DFT results

[DFT (PBEsol)] CoB (cobalt boride) (Pnma, #62), ε = -3.6% along [100], all other strain components zero (remark: doubtful): N(E) within ~0.2 eV of EF = 0.116 states/eV per atom
[DFT (PBE)] MgSiAs2 (R-3m, #166), under biaxial strain of +2% in the (0001) plane: N(E) within ~0.2 eV of EF = 0.493 states/eV per atom, average Fermi velocity = 5.729 10⁵ m/s, average in-plane stress (tensile positive) = 2.675 GPa
[PW91] Sn-Bi compound Sn5Bi3 (R3m, #160): N(E) within ~0.2 eV of EF = 0.503 states/eV per atom
[DFT-LDA] InSbSeTe2 (C2/m, #12), with the lattice vectors of BiSbSeTe2: N(E) within ~0.2 eV of EF = 0.271 states/eV per atom
[DFT (PBEsol)] CoPdOSe (R3m, #160): N(E) within ~0.2 eV of EF = 0.717 states/eV per atom, average Fermi velocity = 1.999 10⁵ m/s
[DFT (r2SCAN)] W2NbGe3Si3 (I4mm, #107), under biaxial strain of -1% in the (100) plane: N(E) within ~0.2 eV of EF = 0.231 states/eV per atom, average in-plane stress (tensile positive) = -3.768 GPa
[r2SCAN+D3(BJ)] Ag-Cu-Sn compound Ag5CuSn2 (Pmm2, #25), ε = +1% along [010], all other strain components zero: N(E) within ~0.2 eV of EF = 0.262 states/eV per atom
[DFT (PBEsol)] L12 Pt3Sn (Pm-3m): N(E) within ~0.2 eV of EF = 0.294 states/eV per atom, average Fermi velocity = 3.123 10⁵ m/s
[PW91] LuCdGe (P63/mmc), on the lattice of LuAuGe: N(E) within ~0.2 eV of EF = 0.433 states/eV per atom
[DFT (PBE)] GaBNSb (R3m): N(E) within ~0.2 eV of EF = 0.130 states/eV per atom
[rev-vdW-DF2] SnWSeTe3 (P3m1): N(E) within ~0.2 eV of EF = 0.379 states/eV per atom
[DFT (PBEsol)] Ti-W-Cu compound Ti2W3Cu (C2, #5), at a pressure of 6 GPa: N(E) within ~0.2 eV of EF = 1.023 states/eV per atom